Relaxed structures from a DFT study of S on Ag's site at the 1/2⟨110⟩ edge dislocation in Ag (Fm-3m)

They can include metastable forms and reference structures, such as a clean host or a free molecule. Learned potentials proposed many of the starting structures, and made any amorphous part.

The defect in the dipole's cell (Ag743S), relaxed in PBEsol with the first 502 atoms held:
744
Lattice="44.7243 0 0 0.0742 28.0606 2.4825 0 0 9.93" pbc="T T T"
Ag 2.851 1.278 0.74
Ag 17.828 1.309 0.727
Ag 5.831 1.37 0.713
Ag 8.823 1.406 0.7
Ag 11.834 1.407 0.698
Ag 14.84 1.382 0.706
Ag 21.371 8.113 0.733
Ag 35.686 0.871 0.828
Ag 38.652 0.923 0.821
Ag 41.619 1.02 0.801
Ag 44.594 1.149 0.772
Ag 20.813 1.187 0.76
Ag 2.205 8.219 0.763
Ag 18.615 8.267 0.823
Ag 4.942 8.344 0.886
Ag 15.89 8.344 0.969
Ag 7.666 8.354 1.034
Ag 10.408 8.318 1.119
Ag 13.159 8.323 1.093
Ag 7.291 3.689 1.427
Ag 10.323 3.689 1.405
Ag 13.361 3.683 1.412
Ag 16.388 3.652 1.448
Ag 22.384 3.413 1.539
Ag 1.283 3.509 1.516
Ag 19.396 3.549 1.497
Ag 4.277 3.631 1.471
Ag 36.99 10.206 1.524
Ag 39.812 10.262 1.542
Ag 28.304 3.215 1.581
Ag 31.247 3.175 1.585
Ag 34.188 3.17 1.587
Ag 37.128 3.201 1.586
Ag 25.353 3.294 1.567
Ag 40.073 3.27 1.574
Ag 43.03 3.377 1.551
Ag 42.62 10.367 1.566
Ag 0.684 10.513 1.605
Ag 20.121 10.562 1.635
Ag 3.462 10.659 1.667
Ag 6.243 10.733 1.748
Ag 17.342 10.686 1.708
Ag 42.49 17.479 1.653
Ag 0.55 17.631 1.697
Ag 3.353 17.748 1.724
Ag 6.171 17.817 1.743
Ag 14.646 17.824 1.748
Ag 9.02 10.729 1.817
Ag 11.79 10.718 1.832
Ag 14.562 10.723 1.789
Ag 8.997 17.844 1.758
Ag 11.822 17.844 1.761
Ag 8.808 5.973 2.09
Ag 11.844 5.965 2.076
Ag 14.892 5.957 2.115
Ag 17.975 5.896 2.209
Ag 5.738 5.956 2.161
Ag 41.464 5.625 2.344
Ag 23.972 5.651 2.331
Ag 44.409 5.737 2.311
Ag 21.005 5.773 2.288
Ag 2.676 5.865 2.253
Ag 29.819 5.511 2.363
Ag 32.726 5.492 2.366
Ag 35.631 5.503 2.367
Ag 38.542 5.545 2.361
Ag 26.904 5.562 2.354
Ag 38.371 12.588 2.378
Ag 41.173 12.672 2.41
Ag 43.964 12.809 2.443
Ag 7.437 27.154 2.445
Ag 10.408 27.176 2.444
Ag 13.383 27.163 2.445
Ag 2.026 12.96 2.481
Ag 18.78 12.996 2.5
Ag 4.818 13.067 2.527
Ag 40.976 19.775 2.482
Ag 40.269 26.726 2.541
Ag 43.249 26.849 2.509
Ag 1.503 26.981 2.479
Ag 19.326 27.015 2.471
Ag 4.472 27.089 2.455
Ag 16.354 27.112 2.452
Ag 7.614 13.105 2.576
Ag 10.404 13.104 2.605
Ag 13.193 13.098 2.594
Ag 15.985 13.076 2.55
Ag 43.745 19.926 2.555
Ag 1.839 20.052 2.575
Ag 4.688 20.14 2.578
Ag 7.549 20.188 2.581
Ag 10.413 20.203 2.584
Ag 13.275 20.193 2.583
Ag 16.134 20.155 2.579
Ag 1.36 1.215 3.238
Ag 4.34 1.331 3.207
Ag 19.32 1.252 3.226
Ag 7.325 1.394 3.187
Ag 10.328 1.41 3.181
Ag 13.339 1.399 3.183
Ag 16.335 1.353 3.197
Ag 31.307 7.837 3.17
Ag 34.17 7.833 3.171
Ag 25.595 7.933 3.179
Ag 28.447 7.867 3.174
Ag 37.033 7.854 3.174
Ag 39.893 7.911 3.177
Ag 22.768 8.042 3.195
Ag 42.737 8.008 3.181
Ag 0.821 8.142 3.21
Ag 39.749 14.986 3.238
Ag 37.169 0.891 3.308
Ag 40.134 0.966 3.295
Ag 43.105 1.082 3.269
Ag 19.987 8.192 3.252
Ag 3.578 8.291 3.299
Ag 42.539 15.107 3.282
Ag 0.601 15.26 3.319
Ag 17.251 8.322 3.375
Ag 6.304 8.363 3.445
Ag 3.395 15.386 3.351
Ag 17.415 15.407 3.36
Ag 6.198 15.457 3.383
Ag 9.004 15.478 3.409
Ag 11.808 15.476 3.415
Ag 14.612 15.46 3.395
Ag 0.195 22.325 3.434
Ag 3.134 22.431 3.405
Ag 6.052 22.502 3.391
Ag 8.961 22.537 3.387
Ag 11.866 22.54 3.388
Ag 14.774 22.515 3.392
Ag 14.527 8.338 3.522
Ag 41.941 22.197 3.485
Ag 9.034 8.334 3.572
Ag 11.785 8.315 3.603
Ag 5.781 3.67 3.93
Ag 8.806 3.692 3.894
Ag 11.843 3.686 3.887
Ag 14.876 3.675 3.91
Ag 23.871 3.349 4.037
Ag 41.549 3.32 4.047
Ag 44.516 3.442 4.017
Ag 20.892 3.481 4.002
Ag 2.778 3.575 3.977
Ag 17.894 3.609 3.955
Ag 35.578 10.193 3.999
Ag 38.402 10.228 4.015
Ag 41.218 10.309 4.035
Ag 26.83 3.249 4.058
Ag 29.776 3.19 4.066
Ag 32.718 3.168 4.068
Ag 35.658 3.181 4.069
Ag 38.599 3.23 4.064
Ag 44.016 10.436 4.065
Ag 21.511 10.482 4.09
Ag 2.073 10.59 4.115
Ag 41.101 17.405 4.104
Ag 18.733 10.634 4.151
Ag 4.852 10.708 4.189
Ag 15.952 10.715 4.233
Ag 43.88 17.557 4.16
Ag 1.949 17.695 4.195
Ag 4.76 17.789 4.216
Ag 7.584 17.835 4.234
Ag 10.41 17.846 4.244
Ag 13.234 17.837 4.239
Ag 16.056 17.802 4.22
Ag 43.327 24.556 4.23
Ag 1.575 24.684 4.197
Ag 4.529 24.784 4.176
Ag 7.472 24.844 4.168
Ag 16.298 24.805 4.175
Ag 10.412 24.866 4.168
Ag 13.353 24.854 4.169
Ag 7.633 10.738 4.27
Ag 10.406 10.721 4.314
Ag 13.175 10.72 4.3
Ag 40.337 24.427 4.273
Ag 16.433 5.937 4.64
Ag 7.278 5.972 4.6
Ag 10.327 5.968 4.559
Ag 13.363 5.963 4.571
Ag 19.499 5.839 4.736
Ag 4.199 5.92 4.693
Ag 28.363 5.532 4.842
Ag 31.273 5.498 4.847
Ag 34.178 5.494 4.849
Ag 37.086 5.52 4.848
Ag 25.441 5.602 4.827
Ag 40.001 5.581 4.837
Ag 22.495 5.708 4.795
Ag 42.932 5.678 4.812
Ag 1.173 5.801 4.769
Ag 39.773 12.623 4.877
Ag 42.57 12.736 4.909
Ag 0.633 12.886 4.944
Ag 2.988 27.04 4.948
Ag 5.954 27.127 4.931
Ag 14.869 27.143 4.93
Ag 17.839 27.069 4.942
Ag 8.922 27.17 4.926
Ag 11.896 27.174 4.927
Ag 3.421 13.022 4.986
Ag 17.383 13.045 5.007
Ag 6.216 13.094 5.035
Ag 42.354 19.851 5.01
Ag 38.779 26.68 5.037
Ag 41.759 26.784 5.008
Ag 44.739 26.916 4.976
Ag 9.01 13.107 5.078
Ag 11.798 13.101 5.087
Ag 14.588 13.092 5.058
Ag 0.425 19.994 5.052
Ag 3.261 20.101 5.06
Ag 6.118 20.168 5.062
Ag 8.981 20.199 5.065
Ag 11.844 20.201 5.067
Ag 14.705 20.178 5.064
Ag 44.594 1.149 5.736
Ag 20.813 1.187 5.725
Ag 2.851 1.278 5.705
Ag 17.828 1.309 5.692
Ag 5.831 1.37 5.678
Ag 8.823 1.406 5.665
Ag 11.834 1.407 5.663
Ag 14.84 1.382 5.671
Ag 29.877 7.848 5.654
Ag 32.739 7.832 5.652
Ag 35.602 7.84 5.655
Ag 27.019 7.895 5.659
Ag 38.464 7.878 5.658
Ag 24.177 7.982 5.667
Ag 41.318 7.954 5.66
Ag 21.371 8.113 5.698
Ag 44.147 8.07 5.673
Ag 2.206 8.219 5.728
Ag 41.145 15.039 5.744
Ag 35.686 0.87 5.793
Ag 38.651 0.923 5.786
Ag 41.619 1.02 5.766
Ag 18.615 8.267 5.788
Ag 43.932 15.184 5.784
Ag 1.997 15.329 5.818
Ag 4.796 15.429 5.849
Ag 4.942 8.344 5.851
Ag 15.89 8.344 5.934
Ag 16.013 15.44 5.86
Ag 7.601 15.472 5.88
Ag 10.407 15.479 5.898
Ag 13.21 15.471 5.89
Ag 43.437 22.262 5.939
Ag 1.668 22.382 5.9
Ag 4.594 22.471 5.879
Ag 7.507 22.523 5.871
Ag 10.414 22.542 5.87
Ag 13.32 22.531 5.872
Ag 16.231 22.489 5.879
Ag 7.666 8.354 5.999
Ag 40.428 22.137 6.005
Ag 10.408 8.318 6.084
Ag 13.159 8.323 6.058
Ag 4.277 3.631 6.436
Ag 7.291 3.689 6.392
Ag 10.324 3.689 6.37
Ag 13.361 3.683 6.378
Ag 16.388 3.652 6.413
Ag 28.304 3.215 6.546
Ag 25.353 3.294 6.532
Ag 40.073 3.27 6.54
Ag 22.384 3.413 6.504
Ag 43.03 3.377 6.516
Ag 1.283 3.509 6.481
Ag 19.396 3.549 6.462
Ag 36.99 10.206 6.489
Ag 39.812 10.262 6.507
Ag 42.62 10.367 6.531
Ag 31.247 3.175 6.55
Ag 34.188 3.17 6.552
Ag 37.128 3.201 6.55
Ag 0.684 10.512 6.57
Ag 20.121 10.562 6.6
Ag 3.462 10.659 6.632
Ag 42.49 17.479 6.618
Ag 8.942 24.859 6.65
Ag 6.243 10.733 6.713
Ag 17.343 10.687 6.673
Ag 0.55 17.631 6.662
Ag 3.353 17.748 6.689
Ag 6.171 17.817 6.708
Ag 8.997 17.844 6.723
Ag 11.822 17.844 6.725
Ag 14.646 17.824 6.713
Ag 41.834 24.489 6.733
Ag 0.092 24.622 6.695
Ag 3.054 24.738 6.667
Ag 6.001 24.819 6.653
Ag 14.825 24.834 6.654
Ag 17.773 24.765 6.664
Ag 11.883 24.864 6.651
Ag 9.02 10.73 6.781
Ag 11.79 10.718 6.797
Ag 14.563 10.723 6.754
Ag 11.843 5.965 7.041
Ag 5.738 5.956 7.126
Ag 8.807 5.973 7.055
Ag 14.893 5.957 7.08
Ag 2.676 5.865 7.218
Ag 17.974 5.896 7.174
Ag 29.819 5.511 7.328
Ag 32.726 5.492 7.331
Ag 35.631 5.503 7.332
Ag 38.542 5.546 7.326
Ag 26.904 5.562 7.319
Ag 41.464 5.625 7.309
Ag 23.972 5.651 7.296
Ag 44.409 5.737 7.276
Ag 21.005 5.773 7.252
Ag 38.371 12.589 7.343
Ag 41.173 12.673 7.375
Ag 43.964 12.809 7.408
Ag 2.026 12.96 7.446
Ag 40.976 19.775 7.447
Ag 1.503 26.981 7.444
Ag 19.326 27.015 7.436
Ag 4.472 27.089 7.42
Ag 16.354 27.112 7.416
Ag 7.437 27.154 7.41
Ag 10.408 27.176 7.409
Ag 13.383 27.163 7.411
Ag 18.78 12.996 7.465
Ag 4.818 13.067 7.492
Ag 7.614 13.105 7.541
Ag 15.985 13.076 7.515
Ag 43.745 19.926 7.52
Ag 1.839 20.052 7.54
Ag 4.688 20.14 7.543
Ag 7.549 20.188 7.546
Ag 10.413 20.203 7.549
Ag 13.275 20.193 7.548
Ag 16.134 20.155 7.544
Ag 40.269 26.726 7.506
Ag 43.249 26.849 7.474
Ag 10.404 13.104 7.57
Ag 13.192 13.098 7.559
Ag 10.327 1.41 8.146
Ag 13.339 1.398 8.148
Ag 31.307 7.837 8.135
Ag 34.17 7.833 8.136
Ag 25.595 7.933 8.144
Ag 28.447 7.867 8.139
Ag 37.033 7.854 8.139
Ag 39.893 7.911 8.141
Ag 42.737 8.008 8.146
Ag 43.105 1.082 8.234
Ag 1.36 1.215 8.203
Ag 4.34 1.331 8.172
Ag 19.32 1.252 8.191
Ag 7.325 1.394 8.152
Ag 16.335 1.353 8.162
Ag 22.768 8.043 8.16
Ag 0.821 8.142 8.175
Ag 19.987 8.192 8.217
Ag 39.749 14.986 8.203
Ag 42.539 15.107 8.247
Ag 37.169 0.891 8.273
Ag 40.134 0.966 8.26
Ag 3.578 8.291 8.264
Ag 17.251 8.322 8.34
Ag 0.601 15.26 8.284
Ag 3.395 15.386 8.316
Ag 17.414 15.407 8.325
Ag 6.198 15.457 8.348
Ag 6.304 8.363 8.41
Ag 9.004 15.478 8.374
Ag 11.808 15.476 8.38
Ag 14.612 15.46 8.36
Ag 41.941 22.198 8.45
Ag 0.196 22.325 8.399
Ag 3.134 22.43 8.37
Ag 6.052 22.502 8.356
Ag 8.961 22.537 8.352
Ag 11.866 22.54 8.353
Ag 14.774 22.515 8.357
Ag 9.034 8.333 8.537
Ag 14.527 8.338 8.487
Ag 11.785 8.315 8.568
Ag 2.778 3.575 8.942
Ag 17.894 3.609 8.92
Ag 5.782 3.67 8.895
Ag 8.805 3.692 8.86
Ag 11.843 3.686 8.852
Ag 14.877 3.675 8.874
Ag 26.83 3.249 9.023
Ag 29.776 3.19 9.031
Ag 32.718 3.168 9.033
Ag 35.658 3.181 9.034
Ag 38.599 3.23 9.029
Ag 23.871 3.349 9.002
Ag 41.55 3.319 9.012
Ag 44.516 3.442 8.982
Ag 20.893 3.481 8.967
Ag 35.578 10.193 8.964
Ag 38.402 10.228 8.98
Ag 41.218 10.309 9
Ag 44.016 10.436 9.03
Ag 21.51 10.483 9.055
Ag 2.073 10.59 9.08
Ag 18.732 10.634 9.116
Ag 41.101 17.405 9.068
Ag 43.88 17.557 9.124
Ag 4.529 24.783 9.141
Ag 7.472 24.844 9.133
Ag 16.298 24.805 9.14
Ag 10.413 24.866 9.133
Ag 13.353 24.854 9.134
Ag 4.852 10.708 9.154
Ag 7.633 10.737 9.235
Ag 15.952 10.715 9.198
Ag 1.949 17.695 9.159
Ag 4.761 17.789 9.18
Ag 7.584 17.835 9.198
Ag 10.41 17.847 9.208
Ag 13.234 17.837 9.203
Ag 16.056 17.802 9.184
Ag 40.337 24.427 9.238
Ag 43.327 24.556 9.195
Ag 1.575 24.684 9.162
Ag 10.405 10.721 9.279
Ag 13.175 10.721 9.265
Ag 10.328 5.968 9.524
Ag 13.363 5.963 9.535
Ag 16.434 5.937 9.606
Ag 7.278 5.973 9.566
Ag 1.173 5.801 9.734
Ag 19.5 5.839 9.701
Ag 4.199 5.92 9.658
Ag 28.363 5.532 9.807
Ag 31.273 5.498 9.812
Ag 34.178 5.494 9.814
Ag 37.086 5.52 9.813
Ag 25.441 5.602 9.792
Ag 40.001 5.581 9.802
Ag 22.495 5.708 9.76
Ag 42.932 5.678 9.777
Ag 39.773 12.623 9.842
Ag 42.57 12.736 9.874
Ag 0.633 12.886 9.909
Ag 44.739 26.916 9.94
Ag 2.988 27.04 9.912
Ag 5.954 27.127 9.895
Ag 14.869 27.143 9.894
Ag 17.839 27.069 9.906
Ag 8.921 27.17 9.89
Ag 11.896 27.174 9.892
Ag 3.421 13.022 9.951
Ag 17.383 13.045 9.972
Ag 6.216 13.094 10
Ag 9.01 13.106 10.043
Ag 14.588 13.092 10.023
Ag 42.354 19.851 9.974
Ag 0.425 19.994 10.016
Ag 3.261 20.101 10.024
Ag 6.118 20.168 10.026
Ag 8.981 20.199 10.029
Ag 11.844 20.201 10.031
Ag 14.705 20.178 10.028
Ag 38.779 26.68 10.001
Ag 41.759 26.784 9.972
Ag 11.798 13.101 10.052
Ag 29.877 7.848 10.619
Ag 32.739 7.832 10.617
Ag 35.602 7.84 10.62
Ag 27.019 7.895 10.624
Ag 38.464 7.878 10.623
Ag 24.177 7.982 10.632
Ag 41.318 7.954 10.625
Ag 44.147 8.07 10.638
Ag 41.145 15.039 10.708
Ag 43.932 15.184 10.748
Ag 1.997 15.329 10.782
Ag 4.796 15.429 10.813
Ag 16.014 15.439 10.824
Ag 7.601 15.472 10.844
Ag 4.595 22.471 10.843
Ag 7.507 22.523 10.835
Ag 10.414 22.542 10.834
Ag 13.32 22.531 10.836
Ag 16.231 22.489 10.843
Ag 10.406 15.479 10.862
Ag 13.21 15.471 10.854
Ag 43.437 22.262 10.903
Ag 1.668 22.382 10.864
Ag 40.428 22.137 10.969
Ag 3.054 24.739 11.631
Ag 6.002 24.819 11.617
Ag 14.825 24.834 11.618
Ag 17.773 24.765 11.628
Ag 8.943 24.859 11.614
Ag 11.883 24.864 11.615
Ag 41.834 24.489 11.697
Ag 0.092 24.622 11.659
Ag 26.77 0.942 0.812
Ag 29.736 0.877 0.824
Ag 32.706 0.855 0.823
Ag 23.798 1.051 0.788
Ag 28.516 10.218 1.531
Ag 31.339 10.192 1.514
Ag 34.165 10.188 1.512
Ag 28.61 17.28 1.528
Ag 25.702 10.287 1.555
Ag 22.902 10.408 1.585
Ag 39.712 17.346 1.582
Ag 25.828 17.365 1.605
Ag 23.056 17.521 1.665
Ag 20.27 17.667 1.702
Ag 17.466 17.769 1.727
Ag 32.767 19.718 2.138
Ag 30.01 19.685 2.184
Ag 35.517 19.69 2.201
Ag 32.762 12.553 2.341
Ag 35.567 12.557 2.349
Ag 38.246 19.676 2.343
Ag 27.154 12.606 2.39
Ag 29.958 12.564 2.355
Ag 24.355 12.704 2.425
Ag 27.299 19.668 2.409
Ag 21.567 12.856 2.46
Ag 24.59 19.812 2.51
Ag 25.294 26.748 2.524
Ag 22.303 26.887 2.498
Ag 21.813 19.963 2.559
Ag 18.987 20.079 2.574
Ag 31.263 26.62 2.561
Ag 34.287 26.629 2.569
Ag 37.287 26.649 2.563
Ag 28.274 26.658 2.55
Ag 28.583 14.933 3.204
Ag 31.377 14.926 3.158
Ag 34.165 14.925 3.152
Ag 36.955 14.932 3.187
Ag 28.254 0.904 3.302
Ag 31.221 0.861 3.306
Ag 34.197 0.859 3.308
Ag 25.285 0.993 3.285
Ag 22.304 1.12 3.257
Ag 25.784 15.004 3.253
Ag 22.998 15.15 3.292
Ag 20.212 15.3 3.328
Ag 20.621 22.356 3.427
Ag 17.689 22.453 3.402
Ag 26.633 22.112 3.548
Ag 23.589 22.234 3.471
Ag 29.724 22.061 3.637
Ag 35.823 22.06 3.646
Ag 38.897 22.091 3.568
Ag 32.789 22.07 3.676
Ag 32.777 17.311 3.923
Ag 35.546 17.3 3.946
Ag 27.107 10.247 4.025
Ag 29.927 10.201 4.004
Ag 32.752 10.186 3.994
Ag 27.223 17.317 4.044
Ag 30.005 17.304 3.953
Ag 38.323 17.309 4.023
Ag 24.299 10.34 4.051
Ag 24.446 17.442 4.124
Ag 21.669 17.599 4.168
Ag 18.871 17.724 4.198
Ag 22.216 24.595 4.218
Ag 19.248 24.715 4.191
Ag 31.253 24.344 4.33
Ag 34.302 24.346 4.34
Ag 28.223 24.362 4.298
Ag 37.329 24.351 4.316
Ag 25.21 24.461 4.252
Ag 31.403 19.719 4.617
Ag 34.155 19.709 4.639
Ag 31.36 12.553 4.828
Ag 34.164 12.553 4.825
Ag 36.969 12.567 4.846
Ag 28.676 19.679 4.767
Ag 36.888 19.673 4.75
Ag 25.753 12.644 4.892
Ag 28.555 12.576 4.856
Ag 22.96 12.779 4.924
Ag 39.611 19.71 4.901
Ag 20.175 12.932 4.962
Ag 25.961 19.743 4.954
Ag 23.207 19.892 5.024
Ag 29.769 26.632 5.045
Ag 32.777 26.623 5.048
Ag 26.783 26.702 5.022
Ag 23.796 26.821 4.993
Ag 20.812 26.954 4.966
Ag 20.403 20.026 5.055
Ag 17.562 20.121 5.06
Ag 35.791 26.632 5.05
Ag 32.769 14.929 5.631
Ag 35.559 14.926 5.648
Ag 29.981 14.93 5.653
Ag 27.184 14.965 5.706
Ag 38.353 14.95 5.695
Ag 26.77 0.945 5.778
Ag 29.737 0.879 5.788
Ag 32.709 0.856 5.789
Ag 23.795 1.054 5.756
Ag 24.393 15.077 5.755
Ag 21.608 15.23 5.794
Ag 18.815 15.361 5.827
Ag 22.096 22.299 5.928
Ag 19.152 22.409 5.895
Ag 25.085 22.177 5.973
Ag 28.172 22.081 6.084
Ag 31.262 22.072 6.142
Ag 34.301 22.065 6.148
Ag 37.356 22.067 6.097
Ag 31.39 17.31 6.414
Ag 34.161 17.307 6.409
Ag 28.517 10.219 6.497
Ag 31.339 10.192 6.481
Ag 34.164 10.189 6.478
Ag 25.702 10.287 6.522
Ag 28.62 17.3 6.476
Ag 36.933 17.297 6.463
Ag 39.713 17.345 6.548
Ag 22.903 10.409 6.551
Ag 25.843 17.377 6.571
Ag 23.064 17.525 6.632
Ag 20.275 17.668 6.668
Ag 17.467 17.769 6.692
Ag 23.706 24.532 6.718
Ag 20.729 24.659 6.686
Ag 29.732 24.339 6.807
Ag 32.779 24.347 6.822
Ag 35.817 24.343 6.814
Ag 26.708 24.41 6.751
Ag 38.837 24.379 6.777
Ag 30.06 19.698 7.131
Ag 32.782 19.72 7.099
Ag 35.524 19.691 7.169
Ag 29.957 12.569 7.323
Ag 32.76 12.559 7.305
Ag 35.566 12.559 7.316
Ag 38.248 19.675 7.311
Ag 27.155 12.61 7.356
Ag 24.356 12.71 7.39
Ag 21.568 12.857 7.425
Ag 27.344 19.692 7.36
Ag 24.604 19.826 7.474
Ag 21.82 19.965 7.529
Ag 18.989 20.079 7.542
Ag 31.27 26.623 7.529
Ag 34.286 26.625 7.533
Ag 37.287 26.649 7.528
Ag 28.274 26.662 7.52
Ag 25.288 26.759 7.492
Ag 22.301 26.889 7.463
Ag 31.374 14.936 8.122
Ag 34.162 14.93 8.117
Ag 22.303 1.12 8.223
Ag 28.583 14.949 8.164
Ag 36.954 14.932 8.152
Ag 25.786 15.013 8.214
Ag 28.254 0.905 8.267
Ag 31.221 0.861 8.271
Ag 34.196 0.858 8.272
Ag 25.285 0.993 8.251
Ag 23 15.154 8.258
Ag 20.212 15.301 8.292
Ag 23.579 22.241 8.432
Ag 20.622 22.358 8.393
Ag 17.689 22.453 8.367
Ag 26.554 22.147 8.472
Ag 38.896 22.093 8.532
Ag 29.728 22.07 8.596
Ag 32.775 22.065 8.635
Ag 35.818 22.062 8.612
Ag 29.995 17.309 8.931
Ag 32.767 17.318 8.885
Ag 35.54 17.301 8.912
Ag 27.108 10.248 8.99
Ag 29.928 10.203 8.969
Ag 32.752 10.189 8.958
Ag 24.3 10.343 9.016
Ag 27.229 17.316 9.016
Ag 38.32 17.31 8.987
Ag 24.457 17.451 9.084
Ag 21.674 17.601 9.134
Ag 18.874 17.724 9.162
Ag 25.196 24.473 9.229
Ag 22.214 24.597 9.186
Ag 19.248 24.715 9.156
Ag 28.206 24.347 9.259
Ag 31.248 24.335 9.301
Ag 34.299 24.343 9.304
Ag 37.329 24.352 9.28
Ag 31.372 19.715 9.597
Ag 34.127 19.711 9.603
Ag 36.873 19.673 9.714
S 28.703 19.825 9.7
Ag 28.556 12.579 9.821
Ag 31.36 12.56 9.793
Ag 34.165 12.555 9.788
Ag 36.969 12.568 9.81
Ag 25.754 12.65 9.855
Ag 22.96 12.777 9.888
Ag 20.175 12.931 9.927
Ag 26.015 19.742 9.897
Ag 39.603 19.711 9.865
Ag 20.811 26.954 9.932
Ag 23.243 19.896 9.99
Ag 20.42 20.026 10.018
Ag 17.568 20.121 10.025
Ag 29.764 26.632 10.005
Ag 32.774 26.619 10.012
Ag 35.789 26.632 10.014
Ag 26.784 26.701 9.989
Ag 23.792 26.823 9.963
Ag 29.98 14.933 10.621
Ag 32.771 14.928 10.597
Ag 35.558 14.927 10.612
Ag 27.183 14.965 10.674
Ag 38.352 14.951 10.66
Ag 24.389 15.072 10.72
Ag 21.605 15.228 10.757
Ag 18.815 15.361 10.791
Ag 25.094 22.163 10.949
Ag 22.1 22.297 10.895
Ag 19.152 22.407 10.86
Ag 28.159 22.05 11.037
Ag 31.295 22.076 11.13
Ag 34.303 22.065 11.113
Ag 37.359 22.066 11.059
Ag 31.392 17.305 11.382
Ag 34.159 17.306 11.373
Ag 36.932 17.297 11.428
Ag 26.718 24.385 11.72
Ag 38.836 24.379 11.743
Ag 23.707 24.524 11.686
Ag 20.729 24.658 11.652
Ag 29.723 24.327 11.758
Ag 35.817 24.344 11.778
Ag 32.787 24.355 11.791
